At the r2SCAN+U level, Zn7OsW8O32 (space group P2) shows a volume of 11 Å³/atom.
According to r2SCAN meta-GGA, CuNi3O5 (space group Cm) has a volume of 10 Å³/atom.